Simulation summary

We ran transition-state theory on ωB97M-V//r2SCAN+rVV10 on the reaction Cl* + H* → HCl(g) (recombinative desorption; both atoms leave one Si atom) with both atoms from the first of two neighbouring top atoms that aren't dimerised (SiH-Cl and SiH-H) on otherwise H-terminated Si(001)-2×1 with −1.5% in-plane strain (2.29 nm² surface cell) (remark: r2SCAN+rVV10 missed its lab check on barriers) and found that its log k (base 10, s⁻¹), 400 °C is -7.5, its log k (base 10, s⁻¹), 600 °C is -2.6, its log k (base 10, s⁻¹), 800 °C is 0.5 and its log k (base 10, s⁻¹), 1000 °C is 2.7.
We ran PBE0-D3(BJ)/SMD//B3LYP-D4 with no outer waters on the aqueous conversion of [Ce(OH)(H2O)7]³⁺ (dodecahedral, singlet) to [Ce(OH)(H2O)8]³⁺ (tricapped trigonal prismatic, singlet) (any H2O consumed or released counted as liquid water) (remark: not checked against measurements) and found that its standard free energy change ΔG° at 25 °C is 18.5 kJ/mol.
We ran rev-vdW-DF2 on the reaction TiCl4* + AlH2* → AlH2Cl* + TiCl3* on the Al-terminated Al3Ti(110) surface (remark: this method missed its lab check) and found that its reaction barrier referenced to the separately adsorbed reactants is 0.38 eV.
When one excess H2O in molecular or dissociated (2 OH) form in a-InGaZnO (In/Ga/Zn = 3/2/1) (at a site beside a void where it rests at charge 0 as two hydroxyls, with O bonded to In at 2.19 Å, In at 2.27 Å, In at 2.38 Å, and O bonded to Ga at 1.96 Å, Ga at 2.02 Å) is calculated with r2SCAN (remark: a learned potential made the glass; not checked against measurements, and a related check on crystals missed; one site in one model), the relative energy of the two-OH form (intact molecule taken as zero) is -0.18 eV.
We ran r2SCAN+rVV10 on HCOOH on the TiN(111) surface with a full monolayer of O substituting for the next N layer (intact molecule, surface coverage 1.08 nm^-2) (remark: an idealized termination; at best metastable, as a reacted form is lower in r2SCAN+rVV10; a bond of the surface opens) and found that its E_def,surf is 1.48 eV, its deformation energy of the adsorbate is 0.24 eV, its adsorbate-slab interaction energy, excluding deformation energies is -2.41 eV, its nonlocal correlation contribution to the adsorption energy (dispersion) is -0.10 eV, its adsorption-induced change in zero-point energy is 0.04 eV and its top harmonic vibrational wavenumber of the adsorbate is 3121 cm-1.
We ran r2SCAN on wurtzite-structure AlN with 8.33% of its cation sites occupied by Dy (zero stress, single Al44Dy4N48 SQS, lowest-energy unconstrained switching path found, 48 f.u. reversed) (remark: not checked against measurements) and found that its polarisation switching barrier is 69.9 meV per formula unit.
We ran CCSD(T)//ωB97X-D3(BJ) on the gas-phase dissociative electron attachment e⁻ + MeCpH → C5H5⁻ (SMILES [C]1=CC=CC1) + CH3 (parent molecule: 1-methylcyclopentadiene) (remark: not checked against measurements) and found that its thermochemical threshold at 0 K is 3.33 eV.
We ran ωB97M-V//ωB97X-D3(BJ) on gaseous TiCl3I (name: trichloroiodotitanium) (remark: not checked against measurements; unsure, as CCSD(T) disagrees) and found that its AEA is 3.25 eV.
We ran transition-state theory on ωB97M-V//r2SCAN+rVV10 on bis(diethylamino)silane adsorbed on a full inhibitor layer of (dimethylamino)trimethylsilane (bound by SiMe3(NMe2) + H* → SiC3H9* + C2H7N; 0.7 per nm²) on methylated a-SiO2 representing SiOCH, with surface densities of 2.8 nm⁻² for Si-CH3 and 1.4 nm⁻² for OH (supercell area 1.45 nm², p_gas = 10 Pa) (remark: not checked against measurements; one patch of a glass that a learned potential made; the slab may have a lower form; with estimated vibrations) and found that its log10 of the equilibrium site occupancy (fraction of sites) by the intact molecule at 250 °C, neglecting reactions is -7.4.
We ran r2SCAN ΔSCF on r2SCAN+rVV10 geometries on an O atom (bonded to H and O; donating an H bond to O) of intact adsorbed H2O2 on (2×2) phase of fcc-site O on Ir(111) at 1/4 ML coverage (surface coverage 0.98 nm⁻²) (remark: at best metastable, as a reacted form is lower) and found that its O 1s core-level binding energy relative to E_F (calibrated against one experimental peak) is 531.67 eV.
We ran r2SCAN+rVV10 on a free-standing (100) slab of monoclinic (P21/c) HfO2 with 6 cation layers (after adsorption of 1 H2O per 27 Å² on each of the two surfaces) (remark: this method missed its lab check) and found that its surface energy γ (mean of both faces, relative to the crystal and free H2O at 0 K) is 1.0 J/m2 and its E_ads per H2O on the clean slab (negative if exothermic) is -2.097 eV.
When a surface Zn atom (bonded to 3 O, and to O of the adsorbate; 1.6 Å below the adsorbate-free surface's top heavy atom) beside intact adsorbed acetic acid on bare amorphous InGaZnO4 (coverage 0.86 per nm²) is calculated with HSE06 ΔSCF on r2SCAN+rVV10 geometries (remark: its lab check passed, but had no case like this; one small patch, and a learned potential made the glass; at best metastable, as a reacted form is lower), the Zn 2p3/2 core-level shift with respect to the substrate line is 0.26 eV.
We ran PBEsol on HSE06 geometries on the point defect Co_i in 4H-CSi (4H polytype, charge 0, spin 1/2, about Cs symmetry, nucleus: C with 4 Si at 1.81 to 1.95 Å and 1 Co at 1.98 Å, 1.98 Å from the atom with the most spin) (remark: this charge is never the stable one) and found that its A_iso(¹³C) is -1.53 MHz, its axial component b of the carbon-13 hyperfine tensor (A∥ = a + 2b) is 3.77 MHz and its ∫(ρ↑ − ρ↓) dV over the atom's Voronoi cell is 0.035 electrons.
When an O vacancy with added F near the interface of amorphous HfO2 on amorphous InGaZnO4 (5.7 Å into the amorphous HfO2 from interface 1) is calculated with HISS (remark: one site in one model; a lower structure may be missing; not checked against measurements), the energy change on passivation, atoms exchanged with F2 molecules, Fermi level at midgap of amorphous InGaZnO4 (negative if exothermic) is -2.85 eV and the passivation reaction energy with HF as source and 1/2 H2 as by-product, E_F at mid-gap of amorphous InGaZnO4 (negative if exothermic) is 0.19 eV.
When the reaction MoCp(CO)2(NO)* → MoCp(CO)(NO)* + CO* on Mo(110) precovered with 1.1 (Cp) per nm² (surface cell area 1.75 nm²) is calculated with r2SCAN+rVV10//rev-vdW-DF2 (remark: the same calculation in rev-vdW-DF2 missed its lab check on clean surfaces' barriers; the barrier may be too high, as the path starts above the reactants' lowest state; the clean surface's value is doubtful), the transition-state energy relative to that on the clean surface, both referenced to the gas phase is 0.14 eV.
We ran r2SCAN on a-In2O3:H_i (structure 7, 180 atoms per cell, E_F = E_C, μ = ½E(H2)) (remark: a learned potential made the glass; not checked against measurements) and found that its formation energy at the most stable site in charge state -1 (hydride only at charge -1) is 1.37 eV.
When the saddle point of the gas-phase HCl + c-(OSiH2OSiH2OSiH2OSiH2) → HOSiH2OSiH2OSiH2OSiH2Cl reaction (singlet path; second reactant: a molecular model of a siloxane ring of four Si; surface modeled: silica) is calculated with ωB97X-D3(BJ), the H-Cl distance (breaking bond) is 1.80 Å, the Mayer bond order of the scissile hydrogen–chlorine bond is 0.32, the Si-O distance (breaking bond) is 1.78 Å, the Mayer bond order of the scissile silicon–oxygen bond is 0.76, the bond-forming H···O distance is 1.05 Å and the Mayer bond order of the forming H-O bond is 0.67.
When the gas-phase electron-impact dissociative ionization e + ZrCl2(NH2)2 → ZrCl2(NH2)⁺ + NH2 + 2e is calculated with ωB97M-V//ωB97X-D3(BJ) (remark: not checked against measurements), the thermochemical threshold at 0 K is 11.37 eV.
When the reaction NbCp(CO)* → Nb(Cp)* + CO* on Si-terminated NbSi2(10-12) is calculated with rev-vdW-DF2 (remark: this method missed its lab check; the surface itself rearranges; no saddle, as the path falls straight to the products), the forward barrier on the proposed reaction coordinate, measured from the adsorbed reactant is 0.31 eV.
When Heusler LuNi2Sn (r²SCAN geometry) is calculated with r2SCAN + Boltzmann transport with a constant mean free path (remark: this method missed its lab check), the ordinary R_H (295 K, B → 0) is 1.64 ×10⁻¹⁰ m³/C.
We ran r2SCAN-D4//ωB97X-D3(BJ) on the gas-phase ion-pair formation e⁻ + ZrF2Cl2 → ZrFCl2⁺ + F⁻ + e⁻ (remark: not checked against measurements) and found that its thermochemical threshold at 0 K is 11.11 eV.
When the fragmentation [CF]⁺ → [C]⁺ + F (gas phase) is calculated with ωB97M-V//ωB97X-D3(BJ) (remark: not checked against measurements), the dissociation energy at 0 K is 7.95 eV.
When C on S's site next to C on S's site in 2H-WS2 [P63/mmc] (2H polytype, at the measured lattice, charge -2, atom: S with 3 W at 2.39 to 2.42 Å, 3.2 Å from the defect) is calculated with HSE06 ΔSCF on r2SCAN geometries (remark: such values missed their lab check, which had only other elements), the S 2p core-electron binding energy shift (ΔCEBE) relative to the pristine lattice is -1.04 eV.
When the gas-phase reaction ZrCp2Me2 + HF → ZrCp2MeF + CH4 is calculated with ωB97M(2)//PBE0-D3(BJ) (remark: not checked against measurements), the enthalpy change of the reaction at 298 K is -215.6 kJ/mol.